With B3LYP-D4/C-PCM, we obtain for the first transition state in the aqueous cleavage of the Si-O bond of SiF-O at a corner of the prism Si6O9, on the edge between its two triangles, whose other corners bear H (a cluster model of SiO2) by HF (3 further explicit waters, etchant at 1 mol/L, associative path; at this point: Si-F forms and H transfer) a r(Si–O_leaving) of 1.627 Å, a magnitude of the unstable-mode frequency of 215 1/cm, an internuclear distance of the nascent Si–F bond of 2.305 Å and a bond angle between the attacking and departing groups of 81 deg.

Calculations on the third transition state in the aqueous cleavage of the Si-O bond of SiF3-OHf(OH)3 (a cluster model of a silicate of Hf) by HF (3 further explicit waters, etchant at 1 mol/L, associative path; at this point: Si-O forms) with B3LYP-D4/C-PCM yield a r(Si–O_leaving) of 1.720 Å, a magnitude of the unstable-mode frequency of 56 1/cm, an internuclear distance of the nascent Si–O bond of 2.944 Å and a bond angle between the attacking and departing groups of 73 deg.

With B3LYP-D4/C-PCM, we obtain for the 1st intermediate of aq. Si-O cleavage by HF (SiH₂(GeH₃)-OH, cluster model for SiGe) (3 further explicit waters, etchant at 1 mol/L, associative path; at this point: adduct) a r(Si–O_leaving) of 1.878 Å, a Si-F bond length (entering group) of 1.777 Å and an angle of the new bond relative to the bond to the leaving group of 179 deg.

Calculations on the first intermediate in the aqueous cleavage of the Si-O bond of Si(CH3)F2-OSiH3 (a cluster model of a low-k organosilicate) by HF (3 further explicit waters, etchant at 1 mol/L, associative path; at this point: adduct) with B3LYP-D4/C-PCM yield a r(Si–O_leaving) of 1.687 Å.

Calculations on the third transition state in the aqueous cleavage of the Si-O bond of Si(OH)3-OGe(OH)3 (a cluster model of SiGe's oxide) by H2F3⁻ (3 further explicit waters, etchant at 1 mol/L, associative path; at this point: Si-O breaks and H transfer) with B3LYP-D4/C-PCM yield a r(Si–O_leaving) of 2.212 Å and a magnitude of the unstable-mode frequency of 115 1/cm.

Calculations on the intermediate (IM) on the aqueous-phase pathway for Si–O bond breaking by H₃PO₄ in the Si(OH)₂F-OSiH₃ cluster model of SiO₂ (4 further explicit waters, etchant at 1 mol/L, associative path; at this point: adduct) with B3LYP-D4/C-PCM yield a r(Si–O_leaving) of 1.650 Å.

With B3LYP-D4/C-PCM, we obtain for the intermediate in the aqueous cleavage of the Si-O bond of Si(CH=CH2)(CH3)2-OSiH3 (a cluster model of a silylated oxide or low-k film) by HF (3 further explicit waters, etchant at 1 mol/L, associative path; at this point: adduct) a r(Si–O_leaving) of 1.827 Å, a Si-F bond length (entering group) of 1.947 Å and an angle of the new bond relative to the bond to the leaving group of 172 deg.

Calculations on INT2 for Si–O cleavage by HF in the SiO₂ cluster model Si(OH)₂F-OSi(OH)₃ in aqueous solution (4 further explicit waters, etchant at 1 mol/L, associative path; at this point: adduct) with B3LYP-D4/C-PCM yield a r(Si–O_leaving) of 1.875 Å.

Calculations on the second intermediate in the aqueous cleavage of the Si-O bond of Si(OH)3-OH by HF2⁻ (4 further explicit waters, etchant at 1 mol/L, associative path; at this point: adduct) with B3LYP-D4/C-PCM yield a r(Si–O_leaving) of 1.886 Å, a Si-F bond length (entering group) of 1.708 Å and an angle of the new bond relative to the bond to the leaving group of 175 deg.

Calculations on the first transition state in the aqueous cleavage of the Si-O bond of Si(OH)3-OHf(OH)3 (a cluster model of a silicate of Hf) by water (helped by H3PO4) (3 further explicit waters, etchant at 1 mol/L, associative path; at this point: Si-O forms and 2 H transfers) with B3LYP-D4/C-PCM yield a r(Si–O_leaving) of 1.679 Å, a magnitude of the unstable-mode frequency of 732 1/cm, an internuclear distance of the nascent Si–O bond of 1.808 Å and a bond angle between the attacking and departing groups of 93 deg.

With B3LYP-D4/C-PCM, we obtain for the fourth intermediate in the aqueous cleavage of the Si-O bond of SiF3-OTi(OH)3 (a cluster model of a silicate of Ti) by HF (3 further explicit waters, etchant at 1 mol/L, associative path; at this point: adduct) a r(Si–O_leaving) of 1.883 Å.

With B3LYP-D4/C-PCM, we obtain for the first saddle point along the reaction coordinate for Si–O cleavage by OH⁻ in water (SiO₂ modeled as a Si(OSiH₃)(OH)₂-OSiH₃ cluster) (4 further explicit waters, etchant at 1 mol/L, associative path; at this point: Si-O forms and H transfer) a r(Si–O_leaving) of 1.640 Å, a magnitude of the unstable-mode frequency of 199 1/cm, an internuclear distance of the nascent Si–O bond of 2.364 Å and a bond angle between the attacking and departing groups of 85 deg.

With B3LYP-D4/C-PCM, we obtain for the intermediate in the aqueous cleavage of the Si-O bond of Si(CH2CH2CF3)(OH)2-OSiH3 (a cluster model of a low-k film or a silane's monolayer) by HF2⁻ (3 further explicit waters, etchant at 1 mol/L, associative path; at this point: adduct) a r(Si–O_leaving) of 1.798 Å, a Si-F bond length (entering group) of 1.747 Å and an angle of the new bond relative to the bond to the leaving group of 175 deg.

With B3LYP-D4/C-PCM, we obtain for the first transition state in the aqueous cleavage of the Si-O bond of Si(OH)3-OGe(OH)3 (a cluster model of SiGe's oxide) by water (helped by NH3) (3 further explicit waters, etchant at 1 mol/L, associative path; at this point: Si-O forms and H transfer) a r(Si–O_leaving) of 1.634 Å, a magnitude of the unstable-mode frequency of 770 1/cm, an internuclear distance of the nascent Si–O bond of 2.174 Å and a bond angle between the attacking and departing groups of 83 deg.

With B3LYP-D4/C-PCM, we obtain for TS1 for Si–O cleavage by H₃PO₄ in the SiO₂ cluster model Si(OSiH₃)(OH)₂-OSiH₃ in aqueous solution (1 further explicit water, etchant at 1 mol/L, associative path; at this point: Si-O forms) a r(Si–O_leaving) of 1.680 Å, a magnitude of the unstable-mode frequency of 86 1/cm, an internuclear distance of the nascent Si–O bond of 2.157 Å and a bond angle between the attacking and departing groups of 179 deg.

With B3LYP-D4/C-PCM, we obtain for the 1st intermediate of aq. Si-O cleavage by H₃PO₄ (Si(OH)₂F-OSiH₃, cluster model for SiO₂) (2 further explicit waters, etchant at 1 mol/L, associative path; at this point: adduct) a r(Si–O_leaving) of 1.647 Å.

With ωB97X-D3(BJ), we obtain for the gas-phase conversion of Si(NH₂)₃(OCH₃) to Si(NH₂)₄ via protonolysis by NH₃ with release of CH₃OH a d(Si-O) for the reacting bond of reactant 1 of 1.65 Å, a Mayer bond order in reactant 1 of the Si–O bond involved in the reaction of 1.14, an atomic charge of Si in the first reactant from Hirshfeld population analysis of 0.49 e, a length of the hydrogen–nitrogen bond that reacts in the second reactant of 1.01 Å and a Mayer bond order in reactant 2 of the H–N bond involved in the reaction of 1.00.

Calculations on the first intermediate in the aqueous cleavage of the Si-O bond of Si(OH)3-OAs(OH)2 (a cluster model of arsenic-doped oxide) by HF with HCl (3 further explicit waters, etchant at 1 mol/L, its parts already together, associative path; at this point: adduct) with B3LYP-D4/C-PCM yield a r(Si–O_leaving) of 1.665 Å, a Si-F bond length (entering group) of 1.695 Å and an angle of the new bond relative to the bond to the leaving group of 95 deg.

With ωB97X-D3(BJ), we obtain for the gas-phase conversion of Si(OCH₃)₄ to SiCl(OCH₃)₃ via protonolysis by HCl with release of CH₃OH a d(Si-O) for the reacting bond of reactant 1 of 1.63 Å, a Mayer bond order in reactant 1 of the Si–O bond involved in the reaction of 1.21, an atomic charge of Si in the first reactant from Hirshfeld population analysis of 0.55 e, a length of the hydrogen–chlorine bond that reacts in the second reactant of 1.28 Å and a Mayer bond order in reactant 2 of the H–Cl bond involved in the reaction of 0.99.

With B3LYP-D4/C-PCM, we obtain for the fifth transition state in the aqueous cleavage of the Si-O bond of Si(NH2)2(OH)-OSiH3 (a cluster model of silicon oxynitride) by HF with H3PO4 (3 further explicit waters, etchant at 1 mol/L, its parts already together, associative path; at this point: H transfer) a r(Si–O_leaving) of 1.841 Å and a magnitude of the unstable-mode frequency of 447 1/cm.

With B3LYP-D4/C-PCM, we obtain for the first intermediate in the aqueous cleavage of the Si-O bond of Si(C(CH3)3)(OH)2-OSiH3 (a cluster model of a low-k film or a silane's monolayer) by HF (3 further explicit waters, etchant at 1 mol/L, associative path; at this point: adduct) a r(Si–O_leaving) of 1.814 Å, a Si-F bond length (entering group) of 1.767 Å and an angle of the new bond relative to the bond to the leaving group of 169 deg.

Calculations on the first saddle point along the reaction coordinate for Si–O cleavage by H₂PO₄⁻ in water (SiO₂ modeled as a Si(OSiH₃)₃-OSiH₃ cluster) (3 further explicit waters, etchant at 1 mol/L, associative path; at this point: Si-O forms) with B3LYP-D4/C-PCM yield a r(Si–O_leaving) of 1.691 Å, a magnitude of the unstable-mode frequency of 101 1/cm, an internuclear distance of the nascent Si–O bond of 2.288 Å and a bond angle between the attacking and departing groups of 178 deg.

Calculations on the second transition state in the aqueous cleavage of the Si-O bond of Si(NH2)(OH)2-OSiH3 (a cluster model of silicon oxynitride) by F⁻ with NH4⁺ (3 further explicit waters, etchant at 1 mol/L, its parts already together, associative path; at this point: Si-O breaks) with B3LYP-D4/C-PCM yield a r(Si–O_leaving) of 2.393 Å and a magnitude of the unstable-mode frequency of 97 1/cm.

Calculations on the fifth transition state in the aqueous cleavage of the Si-O bond of SiF3-OSi(NH2)3 (a cluster model of silicon oxynitride) by H3PO4 (3 further explicit waters, etchant at 1 mol/L, associative path; at this point: Si-O breaks) with B3LYP-D4/C-PCM yield a r(Si–O_leaving) of 2.902 Å and a magnitude of the unstable-mode frequency of 46 1/cm.

With ωB97X-D3(BJ), we obtain for an intermediate of the gas-phase reaction Si(OCH3)3(CH2CH2CH3) + cyclo[NHSiH2NHSiH2] → Si(OCH3)2(CH2CH2CH3)(NHSiH2NHSiH2OCH3) (singlet, with both the old and the new bonds; second reactant: a molecular model of a silazane ring of two Si; surface modeled: silicon nitride) a r_Si–O (bond cleaved in the reaction) of 1.83 Å, a Si-O MBO (bond broken on reaction) of 0.66, a r_Si–N (bond cleaved in the reaction) of 1.99 Å, a Si-N MBO (bond broken on reaction) of 0.64, a Si-N internuclear distance for the bond formed in going from reactants to products of 1.93 Å and a Mayer bond order of the new Si–N bond made by the reaction of 0.76.

With B3LYP-D4/C-PCM, we obtain for the intermediate in the aqueous cleavage of the Si-O bond of SiH(SiH3)2-OH (a cluster model of silicon) by water (helped by H3PO4) (3 further explicit waters, etchant at 1 mol/L, associative path; at this point: adduct) a r(Si–O_leaving) of 2.074 Å.

With B3LYP-D4/C-PCM, we obtain for the intermediate of HF/H₃O⁺-mediated Si-O bond scission in Si(GeH₃)₃-OH, a cluster model of SiGe, in aqueous solution (3 further explicit waters, etchant at 1 mol/L, its parts already together, associative path; at this point: adduct) a r(Si–O_leaving) of 2.142 Å, a Si-F bond length (entering group) of 1.798 Å and an angle of the new bond relative to the bond to the leaving group of 179 deg.

Calculations on the fifth transition state in the aqueous cleavage of the Si-O bond of SiF3-OAl(OH)3⁻ (a cluster model of a silicate of Al) by H3PO4 (3 further explicit waters, etchant at 1 mol/L, associative path; at this point: Si-O breaks) with B3LYP-D4/C-PCM yield a r(Si–O_leaving) of 2.558 Å and a magnitude of the unstable-mode frequency of 58 1/cm.

With B3LYP-D4/C-PCM, we obtain for the second transition state in the aqueous cleavage of the Si-O bond of Si(OH)3-OB(OH)2 (a cluster model of borosilicate glass) by HF with H3PO4 (3 further explicit waters, etchant at 1 mol/L, its parts already together, associative path; at this point: H transfer) a r(Si–O_leaving) of 1.735 Å and a magnitude of the unstable-mode frequency of 522 1/cm.

With B3LYP-D4/C-PCM, we obtain for the first intermediate in the aqueous cleavage of the Si-O bond of Si(OSiH3)2(CH3)-OSiH3 (a cluster model of a low-k organosilicate) by HF with H3O⁺ (3 further explicit waters, etchant at 1 mol/L, its parts already together, associative path; at this point: adduct) a r(Si–O_leaving) of 1.802 Å, a Si-F bond length (entering group) of 1.875 Å and an angle of the new bond relative to the bond to the leaving group of 176 deg.

With B3LYP-D4/C-PCM, we obtain for the third transition state in the aqueous cleavage of the Si-O bond of SiF3-OHf(OH)3 (a cluster model of a silicate of Hf) by HF2⁻ (3 further explicit waters, etchant at 1 mol/L, associative path; at this point: 2 H transfers) a r(Si–O_leaving) of 1.742 Å and a magnitude of the unstable-mode frequency of 633 1/cm.

With ωB97X-D3(BJ), we obtain for the product complex of the gas-phase ligand exchange Ru(acac)2(CO)2 + SiH2I2 → Ru(acac)I(CO)2 + SiH2IOC(CH3)(CHC(CH3)(O)) (singlet; acac: acetylacetonate) a Si-O internuclear distance for the bond formed in going from reactants to products of 1.72 Å and a Mayer bond order of the new Si–O bond made by the reaction of 1.60.